Calculated properties

Calculations on Ga substituting for Ta in Ta2Co (space group I4/mcm) (1 in 16) with SOGGA yield a DOS near EF (about ±0.4 eV) of 0.937 states/eV per atom.
Calculations on Zn3Ga2Ge3N8 (space group Cmm2) with LDA yield a DOS near EF (about ±0.4 eV) of 0.041 states/eV per atom.
Calculations on a vanadium atom occupying a Pt lattice site in PtSSe (space group R-3m) (1 of 8 replaced) with rVV10 (remark: doubtful: the moment doesn't fit the electron count, so bands are partly filled on this k-mesh) yield a DOS near EF (about ±0.4 eV) of 0.255 states/eV per atom, a near-EF spin polarization of 39.10 %, a total spin moment per cell of 1.221 Bohr magnetons and a maximum site-projected spin moment of 1.291 Bohr magnetons.
Calculations on MnCoFe6Pd2Ni2 (space group Pm) with LDA (remark: doubtful) yield a DOS near EF (about ±0.4 eV) of 1.189 states/eV per atom, a near-EF spin polarization of -11.70 % and a maximum site-projected spin moment of 2.485 Bohr magnetons.
With r²SCAN, we obtain for La2Pd2Pb (space group P4/mbm) a DOS near EF (about ±0.4 eV) of 0.554 states/eV per atom.
Calculations on C substituting for N (site 1 of 4) in GaAl2N2P (space group P3m1) (6.25% C) with r²SCAN yield a DOS near EF (about ±0.4 eV) of 0.051 states/eV per atom.
Calculations on Au substituting for Ru (site 2 of 3) in La2Ru5Si4 (space group Fmmm) (20% Au) with HSE12s yield a DOS near EF (about ±0.4 eV) of 0.361 states/eV per atom.
Calculations on a neutral O interstitial defect (O_i) in InAl5N5P (space group P3m1) (periodic cell with 48 atoms) with MS-PBEl yield a DOS near EF (about ±0.4 eV) of 0.043 states/eV per atom.
Calculations on Sc2IrCrO8 (space group Cmmm) with r2SCAN+SOC yield a DOS near EF (about ±0.4 eV) of 0.316 states/eV per atom, a maximum site-projected spin moment of 1.719 Bohr magnetons and a largest magnitude of the atomic orbital moment μL of 0.113 Bohr magnetons.
Calculations on a Ni atom occupying a Cu lattice site (Ni_Cu) in CoCu2Al4 (space group C2/m) (1 of 10 replaced) with BEEF-vdW yield a DOS near EF (about ±0.4 eV) of 0.545 states/eV per atom.
With PBEsol, we obtain for a Li atom occupying an Ag lattice site (Li_Ag) in Mg4RhAg (space group P4/mmm) (1 of 4 replaced) (remark: doubtful) a DOS near EF (about ±0.4 eV) of 0.316 states/eV per atom.
Calculations on an In atom occupying a Sn lattice site (In_Sn) (site 1 of 2) in TiPt12Sn3 (space group P4/mmm) (1 of 6 replaced) with r²SCAN yield a DOS near EF (about ±0.4 eV) of 0.361 states/eV per atom.